Computed values

Q: What does r2SCAN on HSE06 geometries give for the Al–N complex (Al_Ga–N_i) in wurtzite GaN (P63mc, No. 186) (charge +2, spin 1/2, about C1 symmetry, nucleus: N with 4 Ga at 1.88 to 1.95 Å, 3.84 Å from the atom with the most spin)?
A: The quadrupolar coupling constant CQ for nitrogen-14 is 0.64 MHz and the Voronoi spin population of the atom is 0.033 electrons.

Task: estimate the r2SCAN on HSE06 geometries result for Fe on Si's site in β-Si3N4 (P63/m) (charge -2, spin 2, about Cs symmetry, nucleus: N with 2 Si at 1.64 to 1.65 Å and 1 Fe at 1.95 Å, 1.95 Å from the atom with the most spin, mean of 2 alike).
Answer: quadrupolar coupling constant CQ for nitrogen-14 0.96 MHz and Voronoi spin population of the atom 0.080 electrons

Task: estimate the HSE06 result for interstitial Al in wurtzite AlN (P63mc) (charge +2, spin 1/2, about C3v symmetry, nucleus: N with 4 Al at 1.88 to 1.90 Å, 2.71 Å from the atom with the most spin, mean of 3 alike) (remark: this charge is never the stable one; the sign means little, as η is near 1).
Answer: quadrupolar coupling constant CQ for nitrogen-14 0.21 MHz and ηQ 0.95